Calculated properties

- Ni5CuZn3 in P-62m: r²SCAN electric field gradient Vzz at Cu -0.62 ×10²¹ V/m², Cu-site field-gradient asymmetry parameter 0.00, modulus of the copper nuclear quadrupole coupling e²Qq/h 3.29 MHz, highest zero-field quadrupole resonance frequency of the Cu nuclei 1.64 MHz, electric field gradient Vzz at Zn -1.30 ×10²¹ V/m², Zn-site field-gradient asymmetry parameter 0.65